Simulation summary

compound	case	theory	remark	result
C11b MoSi<sub>2</sub>	As on the Si site (As<sub>Si</sub>)	DFT-PBEsol	not checked against measurements	ΔE<sub>f</sub> at a hydrostatic volume change ΔV/V<sub>0</sub> = -1.5% 55 meV; ΔE<sub>f</sub> at a hydrostatic volume change ΔV/V<sub>0</sub> = +1.5% -53 meV; formation energy relative to the unstrained crystal at -2% biaxial strain in the (001) plane 187 meV; formation energy relative to the unstrained crystal at +2% biaxial strain in the (001) plane -175 meV; ΔE<sub>f</sub> at -1% strain under uniaxial stress along [100] 31 meV; ΔE<sub>f</sub> at +1% strain under uniaxial stress along [100] -36 meV
single gas-phase pair of neutral In and Ir atoms	lowest-energy state found, ratio of the interatomic potential to the unscreened nuclear repulsion	scalar-relativistic r²SCAN	not checked against measurements	screening function of the repulsive pair potential at 0.4 Å 0.0611; screening function of the repulsive pair potential at 0.45 Å 0.0476; screening function of the repulsive pair potential at 0.5 Å 0.0379; screening function of the repulsive pair potential at 0.6 Å 0.0250; screening function of the repulsive pair potential at 0.7 Å 0.0167; screening function of the repulsive pair potential at 0.8 Å 0.0112
H transfer from NH<sub>3</sub>* to hfac* to form Hhfac* and NH<sub>2</sub>* on the Ir(211) surface	Hhfac: hexafluoroacetylacetone (enol), hfac: hexafluoroacetylacetonate	optB88-vdW//rev-vdW-DF2	the same calculation in rev-vdW-DF2 missed its lab check; a lower minimum lies just before the saddle	activation energy E<sub>a</sub> (reference: reactants adsorbed separately) 1.18 eV
a-InGaZnO (In:Ga:Zn = 5:1:3)	O atom (bonded to 1 In and 2 Ga; 2.90 Å from the defect) at an O vacancy holding one H (charge +1; as H on metal; the missing O was bonded to 2 In, 1 Ga and 1 Zn; nearest metals Ga at 2.0 Å, In at 2.3 Å, In at 2.5 Å, Zn at 2.5 Å and In at 3.4 Å)	HSE06 on r²SCAN geometries	such values missed their lab check; a learned potential made the glass	¹⁷O quadrupole coupling constant (C_Q) 5.71 MHz